Simulation summary

Within revPBE0, Ca substituting for Zn in wurtzite ZnSe in P63mc (1 in 24) is found to have a calculated widest gap near the Fermi level of 3.056 eV and a calculated gap between filled and empty levels of 3.056 eV. In experiments on undoped ZnSe (wurtzite, P63mc), the band gap is 2.8 eV (0 K, direct).